a-HfO₂ surface covered with fluorine at 6.7 atoms/nm², reaction MoCl5 → MoCl4* + Cl* at a full inhibitor layer of butanethiol (bound by BuSH + F* → C4H9S* + HF; 4.2 per nm²), slab cell with a surface area of 1.19 nm² | optB88-vdW//r²SCAN+rVV10 (remark: not checked against measurements; one patch of a glass that a learned potential made; the slab has a lower form) | reaction energy before product desorption, relative to the separated reactants: -1.43 eV
ruthenium (0001) surface with an ordered (2×2) oxygen adlayer in hcp hollows at 1/4 monolayer coverage, reaction [C2H6N]* + Ru(EtCp)2 → EtCp* + [C2H6N]Ru(EtCp) (Ru(EtCp)2 = bis(ethylcyclopentadienyl)ruthenium) at a full inhibitor layer of (dimethylamino)trimethylsilane (bound by SiMe3(NMe2) → SiC3H9* + C2H6N*; 1.1 per nm²), slab cell with a surface area of 1.76 nm² | r²SCAN+rVV10 (remark: not checked against measurements; a structure isn't fully relaxed) | reaction energy from the separated reactants to the separated products: 2.97 eV
W(110), with half a layer of O in threefold hollows (2×1), reaction RuCp2 → Ru(C5H5)* + C5H5* (RuCp2 = bis(cyclopentadienyl)ruthenium), 1.13 nm² cell | optB88-vdW//r²SCAN+rVV10 (remark: not checked against measurements) | ΔE_r for forming the adsorbed products from the non-interacting reactants, with the surface annealed: -0.44 eV
amorphous SiO2 with 4.1 OH per nm², reaction [C6H5O3P]H* + Ru(EtCp)2 → [C6H5O3P]Ru(EtCp)* + EtCpH (Ru(EtCp)2 = bis(ethylcyclopentadienyl)ruthenium) at a full inhibitor layer of phenylphosphonic acid (bound by PhPO3H2 + OH* → PC6H6O3* + H2O; 3.4 per nm²), less one molecule per cell,, 1.45 nm² cell | r²SCAN+rVV10 (remark: not checked against measurements; one patch of a glass that a learned potential made; the slab has a lower form) | reaction energy before product desorption, relative to the separated reactants: 0.40 eV
2×1-reconstructed Si(100) with both atoms of each dimer terminated by one Cl apiece, reaction MoCl5 → MoCl4* + Cl* (opening one of the surface's Si-Si bonds), slab cell with a surface area of 1.18 nm² | optB88-vdW//r²SCAN+rVV10 (remark: not checked against measurements; the path runs on past a lower product) | reaction energy before product desorption, relative to the separated reactants: 0.73 eV
bare Cu(111), reaction [C4H9S]* + HfCp(OMe)3 → OMe* + [C4H9S]Hf(C5H5)(OMe)2 (HfCp(OMe)3 = (cyclopentadienyl)trimethoxohafnium) at a full inhibitor layer of butanethiol (bound by BuSH → C4H9S* + ½ H2; 6.1 per nm²), less one molecule per cell,, 1.48 nm² cell | optB88-vdW//r²SCAN+rVV10 (remark: not checked against measurements) | reaction energy from the separated reactants to the separated products: 1.69 eV
bare TiN(100), reaction Ru(chd)(CO)3 → C9H7O3Ru* + H* (by C-H scission, on the surface's metal atoms; Ru(chd)(CO)3 = tricarbonyl(1,3-cyclohexadiene)ruthenium) at a full inhibitor layer of aniline (bound by aniline → C6H6N* + ½ H2; 4.5 per nm²), less one molecule per cell,, 1.78 nm² cell | optB88-vdW//r²SCAN+rVV10 (remark: not checked against measurements; other bonds change too) | reaction energy before product desorption, relative to the separated reactants: 0.86 eV
wurtzite-type CoO(0001) surface with a bridging OH coverage of 5.7 nm⁻² (model of the native oxide of Co), reaction [C6H6N]* + MoO2Cl2 → Cl* + [C6H6N]MoO2Cl at a full inhibitor layer of aniline (bound by aniline + OH* → C6H6N* + H2O; 3.6 per nm²), less one molecule per cell,, slab cell with a surface area of 1.40 nm² | rev-vdW-DF2//r²SCAN+rVV10 (remark: not checked against measurements; other bonds change too; this method nearly closes the oxide's gap) | reaction energy from the separated reactants to the separated products: -0.14 eV
amorphous MoO₃ with an OH density of 4.1 nm⁻², as a model of native Mo oxide, reaction [C4H12NSi]* + Ru(tmm)(CO)3 → [C4H12NSi]Ru(tmm)(CO)2* + CO (Ru(tmm)(CO)3 = tricarbonyl(trimethylenemethane)ruthenium) at a full inhibitor layer of bis(dimethylamino)dimethylsilane (bound by SiMe2(NMe2)2 + H* → SiC4H12N* + C2H7N; 2.0 per nm²), slab cell with a surface area of 1.46 nm² | HSE06-D3(BJ)//r²SCAN+rVV10 (remark: not checked against measurements; one patch of a glass that a learned potential made) | reaction energy before product desorption, relative to the separated reactants: 0.43 eV | reaction energy from the separated reactants to the separated products: 0.62 eV
disordered RuO₂ layer on Ru(0001), with 3.8 OH per nm² (a model of ruthenium's native oxide), reaction [C6H6N]* + MoCl5 → Cl* + [C6H6N]MoCl4 at a full inhibitor layer of aniline (bound by aniline + OH* → C6H6N* + H2O; 3.8 per nm²), slab cell with a surface area of 1.57 nm² | rev-vdW-DF2//r²SCAN+rVV10 (remark: not checked against measurements; its electronic state is in doubt; one patch of a glass that a learned potential made) | reaction energy from the separated reactants to the separated products: -0.02 eV
amorphous Al₂O₃ with 7.2 OH per 100 Å² of surface, reaction C8H11O2Si* + H2 → C8H12O2Si + H* at a full inhibitor layer of trimethoxy(phenyl)silane (bound by SiPh(OMe)3 + H* → SiC8H11O2* + CH4O; 1.8 per nm²), slab cell with a surface area of 1.11 nm² | rev-vdW-DF2//r²SCAN+rVV10 (remark: r2SCAN+rVV10 missed its lab check on layers' densities and losses; one patch of a glass that a learned potential made; the slab has a lower form) | reaction energy from the separated reactants to the separated products: 2.21 eV
bare cubic TaN(100), distorted, reaction MoO2Cl2 → MoO2Cl* + Cl* at a full inhibitor layer of aniline (bound by aniline → C6H6N* + ½ H2; 3.9 per nm²), less one molecule per cell,, 1.54 nm² cell | r²SCAN+rVV10 (remark: not checked against measurements; its electronic state is in doubt; the ideal slab's distortion is peculiar to this cell) | reaction energy before product desorption, relative to the separated reactants: -6.75 eV
hydroxylated rutile SnO₂(110) surface, terminal OH density 4.7 nm⁻² and bridging OH density 4.7 nm⁻², reaction Ru(dmbd)(CO)3 → Ru(dmbd)(CO)2* + CO (Ru(dmbd)(CO)3 = tricarbonyl(2,3-dimethylbutadiene)ruthenium), slab cell with a surface area of 1.29 nm² | optB88-vdW//r²SCAN+rVV10 (remark: not checked against measurements; sensitive to the slab's thickness) | reaction energy before product desorption, relative to the separated reactants: 0.48 eV | reaction energy from the separated reactants to the separated products: 0.61 eV | product desorption energy: 0.13 eV
bare Mo(110), reaction C2H5O* → C2H5* + O* at a full inhibitor layer of ethanol (bound by EtOH → C2H5O* + ½ H2; 5.9 per nm²), 1.54 nm² cell | RPBE//r²SCAN+rVV10 (remark: r2SCAN+rVV10 missed its lab check on layers' densities and losses; the products may lie far above their lowest places; the reference surface relaxed to a lower form) | reaction energy excluding product desorption: -0.25 eV
bare platinum(111), reaction C4H7O* + H2 → butanal + H* at a full inhibitor layer of butanal (bound by butanal → C4H7O* + ½ H2; 5.4 per nm²), slab cell with a surface area of 1.67 nm² | RPBE//r²SCAN+rVV10 (remark: r2SCAN+rVV10 missed its lab check on layers' densities and losses) | reaction energy from the separated reactants to the separated products: -1.07 eV